PBE run on Li7Ag2N3 [R-3m, #166], +3.6% shear strain between [1-100] and [0001] finished: strain-induced change in total energy = 1.093 meV/atom, shear stress σs = 0.822 GPa